Within HISS, trigonal CdCl6CsTl (P312) is found to have a calculated minimum direct energy gap of 4.331 eV. Within PET-OMAD-S (machine-learned potential), Ti4VGe3 (I4/mcm) is found to have an elastic modulus C44 of 43.13 GPa, a Hill-averaged Poisson ratio of 0.289, a polycrystalline P-wave velocity of 6.035 km/s, a polycrystalline shear wave velocity of 3.287 km/s and a ΘD (elastic) of 443.0 K. In experiments on SSn (Pnma), the electron affinity is 3.65 eV (single crystal, 300 K, XPS and IPES). Within HSE, the orthorhombic SSn(010) surface (P2_12_12_1) (film thickness 14.8 Å) is found to have an EA of 3.7 eV. the tetragonal O2V(100) surface (I4/m) (film thickness 10.0 Å) was studied in LDA, where its N(E) within ~0.2 eV of EF equals 0.446 states/eV per atom, its spin polarization near EF equals 93.12 % and its highest spin magnetic moment among all atomic sites equals 1.169 μB. monoclinic Fe4Pd3Pt2 (C2/m) was studied in GGA-PBEsol, where its N(E) within ~0.2 eV of EF equals 0.734 states/eV per atom, its spin polarization near EF equals -54.26 % and its highest spin magnetic moment among all atomic sites equals 3.025 μB. Within BLYP, orthorhombic AlGaSe2Zr6 (Amm2) (remark: doubtful: it includes the strain energy of another functional's geometry) is found to have an E_f of -0.6 eV/atom. monoclinic Li4Nb4O7S (Cm) was studied in r²SCAN, where its hole conductivity effective mass (directional harmonic mean) equals 0.726 m₀ and its E_mix (ref. LiNbO2 and LiNbS2, both P63/mmc) equals 73.19 meV atom⁻¹. Within HSE, indium-site cadmium in rhombohedral B2InO6Sr (R-3) (1 out of 4) is found to have a N(E) within ~0.4 eV of EF of 0.285 states/eV per atom.